Formula	Symmetry	Functional	Remark	Calculated band gap [eV]
tetragonal PbSr3S4	P4/mmm	hybrid DFT (HSE06)	-	2.0
1T-lithium titanium disulfide	P-3m1	hybrid DFT (HSE06)	-	0.8
orthorhombic Ti2AcNaO6	Amm2	rev-vdW-DF2	-	2.1
tetragonal ZnK2GeS4	P4_2/nnm	hybrid DFT (HSE06)	-	2.5
trigonal SrTl2O2	P-3m1	hybrid DFT (HSE06)	-	2.5
cubic AgRb3O	Pm-3m	hybrid DFT (HSE06)	-	1.0
trigonal PtTmOS2Cl	P-3m1	vdW-DF-cx	4f levels left out	0.2
brannerite-type thorium titanate	-	hybrid DFT (HSE06)	-	4.7